{"compound": "•N≡Al2Ga dangling bond with an added H, near the interface of Si₃N₄ on polar-face Al₀.₂₅Ga₀.₇₅N", "system": "depth 1.0 Å in the Al₀.₂₅Ga₀.₇₅N, N-polar (000-1) face against Si₃N₄, interface 2", "method": "HISS", "remark": "one site in one model; shallow levels aren't counted; a lower structure may be missing", "stable charge from the valence band maximum to the conduction band minimum of Al₀.₂₅Ga₀.₇₅N [e]": 0.00}